DFT results

titanium niobium carbide TiNb5C3 (space group R3, No. 146)
functional: DFT-PBEsol
computed band gap: 0.00 eV

magnesium yttrium nickel silicide MgY2Ni4Si3 (space group P-4m2, No. 115), +1% biaxial strain in the (110) plane
functional: DFT-HSE06
computed band gap: 0.00 eV

Al5 In1 P1 Sb5 (space group P3m1, No. 156)
functional: DFT-r2SCAN
remark: doubtful: the gap is so narrow that the bands may be crossed or inverted
computed band gap: 0.13 eV

C3 Hf1 N1 Ta4 (space group Cm, No. 8), +1% uniaxial strain along [100]
functional: DFT-r2SCAN
computed band gap: 0.00 eV

barium cadmium bismuth fluoride BaCdBiF (space group P4/nmm, No. 129)
functional: SOGGA
computed band gap: 0.16 eV

gold tantalum bromide AuTaBr6 (space group R-3, No. 148)
functional: RS-DDH
computed band gap: 1.67 eV

Li3 Pd2 Pt1 Sc3 Si3 (space group Imm2, No. 44)
functional: AM05
computed band gap: 0.73 eV

Sr4PdCuZn2 (space group P-6m2)
functional: DFT-PBEsol
computed band gap: 0.00 eV